Calculated properties

crystal  symmetry  functional  result
orthorhombic Ag₂CuBrCl₂  No. 36  r2SCAN+rVV10  electron density of states mass 0.46 m_e; effective density of conduction states at 300 K 7.8e+18 per cm³; distance to the next conduction band 2.29 eV; hole mass 3.2 m_e; hole density of states mass 5.7 m_e; effective density of valence states at 300 K 3.4e+20 per cm³
triclinic C₂H₁₄F₄N₂O₂V  No. 2  r2SCAN+U+rVV10  electron density of states mass 12 m_e; effective density of conduction states at 300 K 1e+21 per cm³; distance to the next conduction band of its spin 0.03 eV; distance to the conduction bottom of the other spin 0.76 eV; hole density of states mass 28 m_e; effective density of valence states at 300 K 3.7e+21 per cm³
ZnFeAs2O7  P21/c  r2SCAN+U  electron density of states mass 0.36 m_e; effective density of conduction states at 300 K 5.4e+18 per cm³; distance to the next conduction band of its spin 1.67 eV; hole density of states mass 18 m_e; effective density of valence states at 300 K 1.9e+21 per cm³; distance to the next valence band of its spin 0.00 eV
monoclinic Ba₅Cr₅O₁₄  No. 12  r2SCAN+U  electron density of states mass 3.2 m_e; effective density of conduction states at 300 K 1.4e+20 per cm³; distance to the next conduction band of its spin 1.75 eV; distance to the conduction bottom of the other spin 1.42 eV; hole mass 13 m_e; hole density of states mass 9.6 m_e
orthorhombic TlNdAg₂S₃  No. 62  r2SCAN  electron density of states mass 0.86 m_e; effective density of conduction states at 300 K 2e+19 per cm³; distance to the next conduction band 0.00 eV; hole mass 1.2 m_e; hole density of states mass 1.8 m_e; effective density of valence states at 300 K 6.1e+19 per cm³
monoclinic Cs₆H₂ClF₃  No. 12  r2SCAN+rVV10  electron density of states mass 1.3 m_e; effective density of conduction states at 300 K 3.9e+19 per cm³; distance to the next conduction band 0.04 eV; hole mass 19 m_e; hole density of states mass 16 m_e; effective density of valence states at 300 K 1.6e+21 per cm³
tetragonal LaAgAsF  No. 129  r2SCAN  electron density of states mass 0.22 m_e; effective density of conduction states at 300 K 2.5e+18 per cm³; distance to the next conduction band 0.59 eV; hole mass 0.32 m_e; hole density of states mass 0.90 m_e; effective density of valence states at 300 K 2.2e+19 per cm³
trigonal CsAu₃S₂  No. 164  r2SCAN+rVV10  electron density of states mass 0.83 m_e; effective density of conduction states at 300 K 1.9e+19 per cm³; distance to the next conduction band 0.00 eV; hole mass 0.58 m_e; hole density of states mass 1.1 m_e; effective density of valence states at 300 K 2.8e+19 per cm³
orthorhombic SrLa₂H₈  No. 71  r2SCAN  electron density of states mass 1.8 m_e; effective density of conduction states at 300 K 6.1e+19 per cm³; distance to the next conduction band 1.24 eV; hole mass 0.48 m_e; hole density of states mass 0.84 m_e; effective density of valence states at 300 K 1.9e+19 per cm³
ZnAl2Se4  I-42m  r2SCAN  electron density of states mass 0.21 m_e; effective density of conduction states at 300 K 2.4e+18 per cm³; distance to the next conduction band 0.19 eV; hole mass 0.78 m_e; hole density of states mass 3.6 m_e; effective density of valence states at 300 K 1.7e+20 per cm³
LiAuF2  R-3m  r2SCAN  electron density of states mass 1.7 m_e; effective density of conduction states at 300 K 5.3e+19 per cm³; distance to the next conduction band 4.31 eV; hole mass 0.72 m_e; hole density of states mass 3.1 m_e; effective density of valence states at 300 K 1.3e+20 per cm³
hexagonal Sr₃ReH₇  No. 194  r2SCAN  electron density of states mass 2.2 m_e; effective density of conduction states at 300 K 8.1e+19 per cm³; distance to the next conduction band 0.34 eV; hole mass 3.6 m_e; hole density of states mass 6.0 m_e; effective density of valence states at 300 K 3.7e+20 per cm³
C16H15NO2S  P-1  r2SCAN+rVV10  electron density of states mass 12 m_e; effective density of conduction states at 300 K 1.1e+21 per cm³; distance to the next conduction band 0.07 eV; hole mass 13 m_e; hole density of states mass 9.8 m_e; effective density of valence states at 300 K 7.7e+20 per cm³
Cr2ZrO8  Pmn21  r2SCAN  electron density of states mass 4.3 m_e; effective density of conduction states at 300 K 2.3e+20 per cm³; distance to the next conduction band 0.00 eV; hole mass 5.4 m_e; hole density of states mass 6.8 m_e; effective density of valence states at 300 K 4.5e+20 per cm³
orthorhombic arsenic triselenide  No. 62  r2SCAN+rVV10  electron density of states mass 1.3 m_e; effective density of conduction states at 300 K 3.5e+19 per cm³; distance to the next conduction band 0.00 eV; hole mass 1.7 m_e; hole density of states mass 5.4 m_e; effective density of valence states at 300 K 3.2e+20 per cm³
KTl(SH)2  I4/m  r2SCAN  electron density of states mass 0.32 m_e; effective density of conduction states at 300 K 4.5e+18 per cm³; distance to the next conduction band 0.75 eV; hole mass 0.84 m_e; hole density of states mass 1.0 m_e; effective density of valence states at 300 K 2.5e+19 per cm³
orthorhombic indium niobate  No. 63  r2SCAN  electron density of states mass 1.1 m_e; effective density of conduction states at 300 K 2.9e+19 per cm³; distance to the next conduction band 1.13 eV; hole mass 1.4 m_e; hole density of states mass 1.6 m_e; effective density of valence states at 300 K 5.1e+19 per cm³
triclinic C₁₄H₁₁N₃S₂  No. 2  r2SCAN+rVV10  electron density of states mass 5.1 m_e; effective density of conduction states at 300 K 2.9e+20 per cm³; distance to the next conduction band 0.06 eV; hole mass 6.6 m_e; hole density of states mass 5.8 m_e; effective density of valence states at 300 K 3.5e+20 per cm³
trigonal Sr₂Bi₂Te₅  No. 164  r2SCAN+rVV10  electron density of states mass 0.27 m_e; effective density of conduction states at 300 K 3.5e+18 per cm³; distance to the next conduction band 0.15 eV; hole mass 0.75 m_e; hole density of states mass 0.89 m_e; effective density of valence states at 300 K 2.1e+19 per cm³
monoclinic Ca₂Mg(BO₃)₂  No. 12  r2SCAN  electron density of states mass 0.96 m_e; effective density of conduction states at 300 K 2.4e+19 per cm³; distance to the next conduction band 0.82 eV; hole mass 1.7 m_e; hole density of states mass 3.7 m_e; effective density of valence states at 300 K 1.8e+20 per cm³
monoclinic K₄CdO₃  No. 9  r2SCAN  electron density of states mass 0.49 m_e; effective density of conduction states at 300 K 8.6e+18 per cm³; distance to the next conduction band 1.51 eV; hole mass 7.8 m_e; hole density of states mass 8.4 m_e; effective density of valence states at 300 K 6.1e+20 per cm³
monoclinic PbCeAg₂Cl₈  No. 10  r2SCAN+rVV10  electron density of states mass 35 m_e; effective density of conduction states at 300 K 5.2e+21 per cm³; distance to the next conduction band 0.12 eV; hole mass 1.5 m_e; hole density of states mass 5.6 m_e; effective density of valence states at 300 K 3.3e+20 per cm³
tetragonal Na₅Dy₄Si₄O₁₆F  No. 82  r2SCAN  electron density of states mass 0.51 m_e; effective density of conduction states at 300 K 9e+18 per cm³; distance to the next conduction band 1.05 eV; hole mass 9.3 m_e; hole density of states mass 12 m_e; effective density of valence states at 300 K 1e+21 per cm³
CuAlHfS4  Imma  r2SCAN  electron density of states mass 0.27 m_e; effective density of conduction states at 300 K 3.6e+18 per cm³; distance to the next conduction band 0.55 eV; hole mass 0.73 m_e; hole density of states mass 1.0 m_e; effective density of valence states at 300 K 2.5e+19 per cm³